Calculated properties

Crystal, Space group, Case, Theory, Remark, Result
bare TiN(100) surface with no adsorbates, -, "band of the symmetric C-H stretch of CH3 bonded to Si (3 modes per cell) at the reacting site after the step SiMe3Cl → SiMe3* + Cl*, 1.2 nm² surface cell", DFT-PBEsol, such values missed their lab check in r2SCAN+rVV10; the product may have lower forms, harmonic wavenumber (intensity-weighted mean) 2888 cm-1
adsorbate-free Ru(0001), -, "band of the wag of CH2 bonded to O and Ru (one mode per cell) at the reacting site after the step OMe* → H2C=O* + H* (earlier: OMe is adsorbed alone), 1.0 nm² surface cell", r2SCAN+rVV10, such values missed their lab check in r2SCAN+rVV10; the product may have lower forms, harmonic wavenumber 1131 cm-1
α-cristobalite SiO2(101) with 4.9 single silanols per nm², -, "band of the bend of OH bonded to Si (mixed with the Si-O stretch of OH bonded to Si; motion of the slab's own bonds; 2 modes per cell) at the reacting site before the step O-H* + MoCl5 → O-MoCl4* + HCl, 1.6 nm² cell", rev-vdW-DF2, such values missed their lab check in r2SCAN+rVV10, harmonic wavenumber (intensity-weighted mean) 977 cm-1
otherwise H-covered Si(110), -, "band of the symmetric Ga-C stretch of CH3 bonded to Ga (one mode per cell) at the reacting site after the step Ga(CH3)3(g) → Ga(CH3)2* + CH3* (at two bonded surface atoms (bare Si and bare Si)), 1.3 nm² cell", rev-vdW-DF2, the product may have lower forms, harmonic wavenumber 513 cm-1
hydroxylated m-HfO2(-111) (2.3 terminal OH and 2.3 μ-OH per nm²), -, "band of the bend of OH bonded to two Hf (the lower in wavenumber of 2 such; one mode per cell) at the reacting site before the step OH* + MeSO3H → O3SMe* + H2O, 1.3 nm² surface cell", DFT-PBEsol, such values missed their lab check in r2SCAN+rVV10, harmonic wavenumber 1022 cm-1
zinc-blende InP, F-43m, "Be on In's site next to P on In's site, charge +1, Cs symmetry, local vibrational mode: the highest of 14 found about its light atoms", RPBE at r2SCAN's lattice, further local modes may be missing; the cell may be too small, "harmonic wavenumber (64-site cell, one k-point) 516 cm-1"
β-Si3N4(0001) with NH2 and NH coverages of 6.0 and 6.0 nm⁻², -, "band of the bend of NH bonded to two B and Si (mixed with the bend of NH bonded to two Si; the lower in wavenumber of 2 such; one mode per cell) at the reacting site after the step N-H* + B2H6 → N-B2H5* + H2, 1.5 nm² surface cell", r2SCAN+rVV10, such values missed their lab check in r2SCAN+rVV10; the product may have lower forms, harmonic wavenumber 1180 cm-1
2H-molybdenum(IV) sulfide, -, "N-for-S substitution paired with a P-for-S substitution, 2H polytype, at the measured lattice, charge 0, C3v symmetry, local vibrational mode: the 2nd highest of 2", DFT-HSE06, the structure may be metastable in r2SCAN, harmonic wavenumber 563 cm-1
alpha-aluminium oxide, -, "Ga-for-Al substitution paired with a N-for-O substitution, charge +4, C1 symmetry, local vibrational mode: the 2nd highest of 2, an asymmetric O-N-O stretch", RPBE at r2SCAN's lattice, "its lab check passed, but had no case like this", harmonic wavenumber 900 cm-1
cubic Y2O3, Ia-3, "F on O's site next to interstitial H, charge 0, C1 symmetry, local vibrational mode: the 2nd highest of 3", RPBE at r2SCAN's lattice, -, "harmonic wavenumber (80-site cell, one k-point) 1106 cm-1"
"Si0.5Ge0.5(100), with OH on each dimer's Si and H on its Ge, on alternate sides of the row", -, "band of the Si-O stretch of OH bonded to Si (mixed with the bend of OH bonded to Si; motion of the slab's own bonds; the higher in wavenumber of 2 such; one mode per cell) at the reacting site before the step O-H* + Hf(NMe2)4 → O-Hf(NMe2)3* + HNMe2, 1.2 nm² surface cell", r2SCAN+rVV10, one random arrangement of the alloy, harmonic wavenumber 886 cm-1
alpha-quartz germanium oxide, -, "N-for-O substitution paired with a N-for-O substitution, charge +1, C1 symmetry, local vibrational mode: the 2nd highest of 5, in a phonon gap", DFT-r2SCAN, "its lab check passed, but had no case like this", harmonic wavenumber 808 cm-1; harmonic wavenumber (¹⁵N in place of ¹⁴N at both of the defect's N) 799 cm-1; harmonic wavenumber (¹⁸O in place of ¹⁶O at a nearby O) 801 cm-1
"O/Mo(110) (2×1), 0.5 ML in threefold hollow sites", -, "band of the up-and-down vibration of H bonded to three Mo (mixed with the in-plane vibration of H bonded to three Mo; one mode per cell) at the reacting site after the step H2O → OH* + H* (H2O dissociates at a bond to H), 1.1 nm² surface cell", rev-vdW-DF2, such values missed their lab check in r2SCAN+rVV10; the product may have lower forms, harmonic wavenumber 1353 cm-1
gallium(III) arsenide, -, "B-for-Ga substitution paired with an O-for-As substitution, charge +1, Cs symmetry, local vibrational mode: the 3rd highest of 4", HSE06 at r2SCAN's lattice, the structure may be metastable in r2SCAN, "harmonic wavenumber (64-site cell, one k-point) 469 cm-1"
adsorbate-free Rh(111), -, "band of the antisymmetric Ti-Cl stretch of Cl bonded to Rh and Ti (one mode per cell) at the reacting site after the step TiCl4 → TiCl3* + Cl*, 1.0 nm² surface cell", DFT-PBEsol, such values missed their lab check in r2SCAN+rVV10; the product may have lower forms, harmonic wavenumber 365 cm-1
4H-carborundum, -, "Mg-for-Si substitution paired with a vanadium-for-Si substitution, 4H polytype, charge -2, C1 symmetry, local vibrational mode: the 3rd highest of 4, mostly of atoms other than the defect's Mg, in a phonon gap", RPBE at r2SCAN's lattice, "its lab check passed, but had no case like this", harmonic wavenumber 691 cm-1